Simulation summary

Within r2SCAN meta-GGA, D019 Ti3Ga in P63/mmc is found to have an incompressibility of 125 GPa.

The (10-12) face of BaCu2GeS4 in P3_121, #152 was studied in r2SCAN meta-GGA, where its surface energy per unit area equals 0.5 J m-2.

Within r2SCAN meta-GGA, stannite Cu2CdSiTe4 in I-42m is found to have a r2SCAN-calculated ε_inf of 10.76.

Ti3GeO8 in Cmmm, #65 was studied in r²SCAN+U+rVV10, where its volume per atom equals 10 Å3/atom.

NiRhTeO6 in P4_2nm, #102 was studied in HSE06 hybrid DFT, where its calculated minimum direct band gap equals 1.55 eV and its bandgap calculated with spin–orbit coupling (SOC) equals 1.47 eV.

LaOsGe3 in I4mm, #107 was studied in r2SCAN meta-GGA, where its calculated energy gap equals 0.0 eV.

Within r2SCAN meta-GGA, Sc2Rh3Ge5 in C2/c is found to have an E_f of -0.7 eV/atom.

AlTe in P6_3/mmc, #194 was studied in HSE06+D3, where its E_f equals -0.4 eV/atom.

The (10-2) face of SnTe5 in P2/m, #10 was studied in r²SCAN+rVV10 (remark: perhaps lowered by a distortion), where its surface energy per unit area equals 0.3 J m-2.

Within r2SCAN meta-GGA, NaSbTeO6 in P-31c is found to have a lattice thermal conductivity along the most conductive direction at 300 K (BTE, r2SCAN) of 18.02 W m-1 K-1.

Within r2SCAN meta-GGA, AgCuGa2Te2Se2 in C2, #5 is found to have a r2SCAN-calculated ε_inf of 10.01.

Gd2Zr2O7 in Fd-3m was studied in harmonic phonons (r²SCAN, with PBEsol's Born charges), where its r2SCAN wavenumber of the lowest Γ-point optical phonon (negative when imaginary) equals 39 cm⁻¹, its highest zone-centre mode frequency from r²SCAN, neglecting LO–TO splitting equals 769 cm⁻¹, its lowest wavenumber of the cell-doubling phonons calculated with r2SCAN (negative if imaginary) equals 40 cm⁻¹, its r2SCAN most negative phonon frequency (0 if no imaginary modes) equals 0 cm⁻¹, its maximum phonon frequency (r2SCAN) equals 779 cm⁻¹ and its avg. phonon freq. (DFT, r2SCAN) equals 317 cm⁻¹.